Calculated properties

compound  space group  method  result
KCrHfS4  Pm  r2SCAN meta-GGA  shortest Cr–S bond length 2.45 angstrom; shortest Hf–S bond length 2.52 angstrom; shortest K–S bond length 3.16 angstrom
Pt9AgIn2  P4/mmm  r2SCAN meta-GGA  shortest Pt–Ag bond length 2.81 angstrom; Pt–Pt nearest-neighbor distance 2.81 angstrom; shortest Pt–In bond length 2.82 angstrom
CsIn2TiBr6  Cm  r2SCAN+U+rVV10  shortest Ti–Br bond length 2.45 angstrom; shortest In–Br bond length 3.05 angstrom; shortest Cs–Br bond length 3.74 angstrom
C4H2N3O4Rb  P2_1/c  r2SCAN+rVV10  shortest N–H bond length 1.04 angstrom; shortest O–H bond length 1.04 angstrom; shortest C–O bond length 1.22 angstrom; N–N nearest-neighbor distance 1.31 angstrom; shortest C–N bond length 1.34 angstrom; shortest Rb–O bond length 2.90 angstrom